Computed values

Q: What does r2SCAN meta-GGA give for ordered Zr0.5Ti0.5TaW (Pmma) (1/1 superlattice)?
A: The calculated energy band gap is 0.00 eV.

Task: estimate the HSE06 hybrid DFT result for CsAuTe (Pmma).
Answer: calculated energy band gap 1.81 eV

Q: What does HSE06 hybrid DFT give for a 2D slab of InS?
A: The calculated energy band gap is 2.84 eV.

Task: estimate the vdW-DF-cx result for VWSi2C4 (P3m1) (2/2 superlattice).
Answer: calculated energy band gap 0.00 eV